Calculated properties

- BaPd6Sb4 in P-6m2, neutral Sb-on-Pd antisite (11-fold site), 33-atom cell, from the pure elements: DFT-PBEsol formation enthalpy 1.56 eV
- Ga1 In2 O6 Sc1 in Cm, neutral Ga on the In site (site 1 of 2), 30 atoms per supercell, pure elements as reference: MACE-MPA-0 (machine-learned potential) formation enthalpy -0.58 eV
- Hf1 O8 Si1 Ti2 in P2/m, neutral Si on the Ti site, 48 atoms per supercell, pure elements as reference: DFT-HSE06 (remark: doubtful: it includes the strain energy of another functional's geometry) formation enthalpy 2.12 eV
- Sc4SnC2Sb in P-6m2, neutral Sb vacancy, 32-atom cell, from the pure elements: DFT (LDA) (remark: doubtful: it includes the strain energy of another functional's geometry) formation enthalpy 1.91 eV
- Ag3 Hf1 S4 in P-43m, neutral Ag on the Hf site, 32 atoms per supercell, pure elements as reference: DFT-r2SCAN formation enthalpy 7.15 eV
- Bi2 Mg1 Zr6 in P31m, neutral Mg on the Zr site (12-fold site), 27 atoms per supercell, pure elements as reference: DFT-PBEsol formation enthalpy 0.24 eV
- ordered In$_{2}$S$_{1.5}$Se$_{1.5}$ in Cm, neutral vacant In site (site 4 of 4), 30 atoms per supercell, pure elements as reference: r²SCAN+D4 (remark: doubtful: it includes the strain energy of another functional's geometry) formation enthalpy 4.02 eV
- S2 Sb2 Se1 in C2/m, neutral vacant S site (2-fold site), 30 atoms per supercell, pure elements as reference: r²SCAN+D3(BJ) (remark: doubtful: it includes the strain energy of another functional's geometry) formation enthalpy 1.72 eV
- Ga1 La3 O1 in P4/mmm, neutral native Ga interstitial, 25 atoms per supercell, pure elements as reference: DFT-r2SCAN formation enthalpy 0.43 eV
- ordered Ga$_{0.75}$Al$_{0.25}$As$_{0.5}$Sb$_{0.5}$ in Cmm2, neutral Ga on the Al site, 32 atoms per supercell, pure elements as reference: r²SCAN+D3(BJ)-ATM formation enthalpy 0.16 eV
- ordered In$_{0.25}$Ga$_{0.75}$P$_{0.5}$Sb$_{0.5}$ in P-4m2, neutral P on the Sb site, 32 atoms per supercell, pure elements as reference: DFT (LDA) (remark: doubtful: it includes the strain energy of another functional's geometry) formation enthalpy -0.19 eV
- Al1 Ba1 Si2 Zn1 in I-4m2, neutral vacant Al site, 25 atoms per supercell, pure elements as reference: DFT-PBEsol formation enthalpy 0.20 eV
- InGa3Al4As8 in C2, neutral Ga-on-Al antisite (site 3 of 3), 32-atom cell, from the pure elements: PET-OMat-S (machine-learned potential) formation enthalpy 0.29 eV
- C2 Sb1 Sc3 in P6$_{3}$/mmc, neutral Sb on the Sc site (3-fold site), 36 atoms per supercell, pure elements as reference: DFT-r2SCAN formation enthalpy 2.30 eV
- ordered Mg$_{0.75}$Zn$_{0.25}$O in P-43m, neutral vacant Zn site, 32 atoms per supercell, pure elements as reference: DFT-PBEsol formation enthalpy 6.38 eV
- Ba2 Ni1 O4 in I4/mmm, neutral vacant O site (next to 1 Ni), 35 atoms per supercell, pure elements as reference: DFT-HSE06 (remark: doubtful: it includes the strain energy of another functional's geometry) formation enthalpy -0.31 eV
- Pb4SnS5 in C2/m, neutral S interstitial, 30-atom cell, from the pure elements: r²SCAN+rVV10 formation enthalpy 1.16 eV
- C2 Ga1 Sb1 Sc4 in P-6m2, neutral vacant C site, 32 atoms per supercell, pure elements as reference: rev-vdW-DF2 (remark: doubtful: it includes the strain energy of another functional's geometry) formation enthalpy 1.85 eV
- LaCu2BiO2Te2 in P4mm, neutral Te vacancy (site 2 of 2), 32-atom cell, from the pure elements: DFT-r2SCAN formation enthalpy 2.70 eV
- CdZnS2 in F-43m, neutral S vacancy (next to 4 Cd), 32-atom cell, from the pure elements: DFT-r2SCAN formation enthalpy 2.11 eV
- Hf10 Pt1 Sb5 in C2, neutral vacant Hf site (6-fold site), 32 atoms per supercell, pure elements as reference: TM (remark: doubtful: it includes the strain energy of another functional's geometry) formation enthalpy 2.15 eV
- As1 Ba1 Nb1 in P4/nmm, neutral native Ba interstitial, 48 atoms per supercell, pure elements as reference: rev-vdW-DF2 (remark: doubtful: it includes the strain energy of another functional's geometry) formation enthalpy 2.21 eV
- Al1 Hf5 Sn2 in C2/c, neutral vacant Al site, 32 atoms per supercell, pure elements as reference: r²SCAN+SOC (remark: doubtful: it includes the strain energy of another functional's geometry) formation enthalpy 3.89 eV
- Sr2Zn4AlGe3 in P-4m2, neutral B interstitial, 30-atom cell, from the pure elements: DFT-HSE06 (remark: doubtful: it includes the strain energy of another functional's geometry) formation enthalpy 2.27 eV